Simulation summary

| Compound | Space group | System | Theory | Result |
|---|---|---|---|---|
| nickel (Ni) | Fm-3m | Ag impurity on the (111) surface, unreconstructed, with the B step (close-packed, with a triangular microfacet), on the vicinal (332) surface with terraces 11.3 Å wide, one Ag per 7.3 Å of step, with Ag as an adatom on the terrace, in an hcp hollow | DFT-PBEsol | height h above the ideal (unrelaxed) terrace 2.05 Å; nearest Ag–Ni separation 2.53 Å |
| copper (Cu) | Fm-3m | Ag impurity on the (111) surface, unreconstructed, with the A step (close-packed, with a square microfacet), on the vicinal (557) surface with terraces 12.4 Å wide, one Ag per 7.6 Å of step, with Ag as an adatom on the terrace, in an hcp hollow | DFT-PBEsol | height h above the ideal (unrelaxed) terrace 2.01 Å; nearest Ag–Cu separation 2.53 Å |